Simulation summary

crystal	space group	case	functional	shortest Br-V distance [Å]	shortest Br-Si distance [Å]	distance of Br from the nearest ideal Si site (a vacated one) [Å]
vanadium disilicide (VSi2)	P6_222	bromine interstitial defect (Br_i), most stable configuration, Br on the site of a displaced Si atom, 5 V and 9 Si neighboring Br, host Si left off lattice positions	DFT-r2SCAN	2.52	2.67	0.02